Simulation summary

Pb2CuTeO6 (I4/m), +2% biaxial strain in the (001) plane, other dimensions held | DFT-PBEsol (remark: doubtful) | electron band mass 1.75 mₑ
K2TeCl6 (P21/c) | DFT-PBEsol | electron band mass 1.06 mₑ
CSn2SiO8 (P3m1) | PW91 | electron band mass 0.42 mₑ
Sc2In2Al3N7 (R3m), -3% biaxial strain in the (0001) plane | DFT-r2SCAN | electron band mass 0.55 mₑ
PbZn2I6 (R3m) | DFT (LDA) | electron band mass 0.34 mₑ
rocksalt CaS, (001) biaxial strain, ε = -0.75% | WC (remark: doubtful) | electron band mass 0.41 mₑ
GaAl6As7 (R3m), [0001]–[1-100] shear strain: +3.38% | PBE+D3(BJ) | electron band mass 0.10 mₑ
RbZnScN2 (P-4m2) | DFT-PBE | electron band mass 0.28 mₑ
SnHfSi2O8 (Imm2) | DFT-r2SCAN | electron band mass 0.36 mₑ
InB2P3 (R3), +2% biaxial strain parallel to (11-20), zero out-of-plane strain | DFT-PBE | electron band mass 0.41 mₑ
LaAgTa2O7 (I-4m2), -2% uniaxial strain along [110] | DFT-PBEsol | electron band mass 0.51 mₑ
wolframite NiWO4, uniaxial [001] strain of -1.5% | PBEsol+U | electron band mass 1.22 mₑ
WMo3Te8 (Pmm2) | rev-vdW-DF2 (remark: doubtful) | electron band mass 0.49 mₑ
Mg2Sn3O5 (Imm2) | DFT-PBEsol | electron band mass 0.62 mₑ
Pb2BiTaO6 (Amm2), (001) biaxial strain, ε = +2.4% | DFT (LDA) | electron band mass 0.58 mₑ
Sn3SiC4 (P-43m), (001) biaxial strain, ε = +0.8% | DFT (LDA) | electron band mass 0.46 mₑ
Ta2O5 (Cm), -1.6% uniaxial strain along [001] | DFT-PBE | electron band mass 2.34 mₑ
Al2PAs (R3m) | DFT-PBEsol | electron band mass 0.31 mₑ
LaTeCl (P4/nmm), uniaxial [110] strain of -2.4% | AM05 | electron band mass 0.39 mₑ
SrPbSn2O6 (I-42m), -1.5% uniaxial strain along [110] | SCAN | electron band mass 0.41 mₑ
Lu4Ti3O12 (R-3) | DFT-r2SCAN | electron band mass 1.45 mₑ
PtSSe, sheet | GLLB-SC (remark: doubtful) | electron band mass 0.46 mₑ
HfGeSi4N8 (Pm), +2.4% biaxial strain parallel to (001), zero out-of-plane strain | DFT-PBEsol | electron band mass 0.51 mₑ
cubic BaTiO3, [001]–[110] shear strain: +1.5% | DFT-PBEsol | electron band mass 0.56 mₑ [measured: BaTiO3 (P4mm): electron mass = 6.5 m_e (n-type)]
cubic CaHfO3, at 6 gigapascals | DFT-PBE | electron band mass 0.51 mₑ
WS2 (P6_3/mmc), uniaxial [1-100] strain of +1.5% | GFN1-xTB (tight binding) | electron band mass 0.57 mₑ
FeGa3 (P4_2/mnm), +3% biaxial strain parallel to (001), zero out-of-plane strain | DFT-PBE | electron band mass 1.49 mₑ
Cd3SSe2 (R3), +1% biaxial strain in the (0001) plane | DFT-PBEsol | electron band mass 0.07 mₑ
Sc2InGaAl2N6 (P1) | SCAN (remark: doubtful) | electron band mass 0.71 mₑ
MgZnW2O8 (P2), uniaxial [001] strain of -2.4% | DFT-PBEsol | electron band mass 1.47 mₑ
wurtzite SnC | DFT-PBEsol | electron band mass 0.10 mₑ
InGa2P2As (P3m1) | RPBE | electron band mass 0.07 mₑ